Computed values

Task: estimate the r²SCAN+rVV10 result for a surface Pt atom (bonded to H and 9 Pt; 0.1 Å above the adsorbate-free surface's top heavy atom; one of 2 alike) beside reacted dicobalt hexacarbonyl tert-butylacetylene (split into C12H9Co2O6 (on Pt) and H (on Pt)) on bare Pt(111) surface (surface concentration Γ = 0.94 nm⁻²) (remark: other products may be lower).
Answer: bond length d(Pt-H) 1.80 Å, shortest Pt–Pt bond 2.71 Å and Pt-Pt bond length (max) 2.88 Å